DFT results

| compound | symmetry | system | method | remark | result |
|---|---|---|---|---|---|
| bare InP(110) following nitrogen adsorption, 2.7 × 10¹⁴ cm⁻² N added | - | 1.47 nm² cell | RPBE//r2SCAN+rVV10 | a rebuilt layer, which a real surface needn't reach; r2SCAN+rVV10 missed its lab check on level shifts | vacuum-level shift ΔE$_{vac}$ from the unmodified surface, with the slab-interior potential as reference -0.29 eV |
| diamond-cubic Ge | Fd-3m | B on Ge's site next to N on Ge's site, net spin 0 μB at charge 0 and 1 μB at charge -1 | DD-r2SCAN + one-dimensional multiphonon theory with HSE06 coupling | the pair isn't bound at some charges; from an extrapolated curve; other routes probably dominate; such values missed their lab check badly, and real capture can be far faster | direct MPE hole capture cross section at room temperature (initial charge -1) 1.8e-18 cm² |
| O vacancy with added F near the interface of SiO2 on the polar faces of 4H-SiC (model 3) | - | 0.8 Å into the amorphous SiO2 from interface 1, the Si face, (0001), of 4H-SiC against SiO2 | hybrid DFT (HSE06) | one site in one model; the passivant doesn't stay bonded at the defect | total spin magnetic moment (q = -1) 0.00 μB; closest-neighbor bond length of the F atom, to Si, charge state -1 1.639 Å; intrinsic atomic orbital charge, F atom, q = -1 -0.55 e |
| amorphous In-Ga-Zn-O (In:Ga:Zn = 2:1:2) | - | H atom (of a hydroxyl; nearest O at 0.979 and 1.86 Å; its O has In at 2.07 Å (which has 6 O), In at 2.17 Å (5 O)) at interstitial H (charge +1; as a hydroxyl; nearest metals In at 2.5 Å, In at 2.5 Å, In at 2.7 Å, Zn at 3.0 Å and In at 3.3 Å) | LAK on r2SCAN geometries | such values missed their lab check, which had only other elements; a learned potential made the glass | ²H quadrupolar coupling constant (C_Q) 0.247 MHz; asymmetry parameter of the nuclear quadrupole interaction 0.05 |